Calculated properties

We ran HSE06 hybrid DFT on chlorine incorporated in place of oxygen in the amorphous InGaZnO4 network (parent site O, CN = 4: Ga (1.92 Å), Zn (1.94, 1.99, 2.06 Å)) (remark: a learned potential made the glass; not checked against measurements; one site in one model) and found that its energy change on filling the oxygen vacancy from ½Cl2 (charge 0 before and +1 after, Fermi level at the conduction band edge, negative if favourable) is -2.30 eV and its energy change on filling the oxygen vacancy from ½Cl2 (charge +2 before and +1 after, Fermi level at the conduction band edge, negative if favourable) is -2.81 eV.